DFT results

Crystal, Case, Functional, Remark, Outgoing kinetic energy of the scattered chlorine projectile [eV], Fraction of incident energy retained by the reflected Cl [%]
rearranged form of amorphous SiO2 with F, "one impact of a neutral 5 eV Cl atom, incident along the normal, on a line that passes 0.56 Å from F 1.4 Å below the top and 0.92 Å from Si 2.3 Å below the top, slab at 0 K", r²SCAN molecular dynamics, "not checked against measurements; the total energy wasn't well conserved; one trajectory, not a mean; a learned potential made the glass", 1.17, 23.4